First-principles data

With DFT-PBEsol, we obtain for orthorhombic SrPb3Sb2O in Imm2 (remark: doubtful: the cell and its end members may not have kept one structure) an energy of mixing from Sr4Sb2O and Pb4Sb2O in the I4mm structure of -48.01 meV/atom.